According to r2SCAN, SrRuO3 (space group I4/mcm) (-1% biaxial strain in the (110) plane) has a strain normal to the (110) plane of 0.654 %. At the r2SCAN level, Ga2AlSb3 (space group I-4m2) (+1.2% uniaxial strain along [100]) shows a calculated band gap of 0.7 eV. At the r2SCAN level, AlHf4N4 (space group No. 87) (4 GPa) shows a change in volume of -1.781 %. According to HSE06, Ti3PtZn2 (space group P4mm) has a formation energy of -0.5 eV per atom. At the LDA level, TaTiMn4 (space group No. 216) shows a net magnetic moment of 0.0 μB per atom. At the TASK level, Cd4S2SeTe (space group No. 38) shows a mean electron effective mass of 0.17 electron masses. At the r2SCAN level, In6P5As (space group No. 25) (remark: without LO-TO splitting) shows a highest zone-center phonon frequency of 337 cm⁻¹. At the HSE06 level, Mo2IrCu (space group No. 69) shows a volume of 14 Å³ per atom. According to TASK, aluminum vanadate (space group No. 13) has a calculated band gap of 2.1 eV. At the PBEsol level, CaZnAl (space group No. 216) shows a density of 3.171 g/cm³, a mean distance to the nearest neighbour of 2.824 Å, a lattice constant a of 6.522 Å and a mean distance from the Al site to its 4 nearest neighbours of 2.824 Å. According to r2SCAN, RbIn2 (space group No. 74) (remark: doubtful: two programs disagree under PBEsol) has a lattice constant c of 8.606 Å. At the HSE06 level, SrMg2PtIn (space group No. 107) (remark: doubtful: it includes the strain energy of another functional's geometry) shows a formation energy of -0.6 eV per atom. According to PBEsol, LuTi2Ga4 (space group No. 139) (+3.6% strain along the [001] axis, no transverse cell relaxation) has a density of states within about 0.2 eV of the Fermi level of 0.840 states/eV per atom, an energy relative to the unstrained cell of 11.10 meV/atom and a uniaxial stress, positive in tension of 5.636 GPa. At the HSE06 level, MgC2 (space group P42/mnm) (-0.5% biaxial strain in the (001) plane) shows a calculated band gap of 3.8 eV. According to r2SCAN, YRu2GeSi (space group No. 107) (+3% (001) biaxial strain, out-of-plane dimension fixed) (remark: doubtful: the average over energy may be far from the value at the Fermi level itself, and can even change the other way) has a density of states within about 0.2 eV of the Fermi level of 0.433 states/eV per atom. According to PET-OMAD-S (machine-learned potential), Na2SrSnCl6 (space group No. 146) has a volume of 28 Å³ per atom.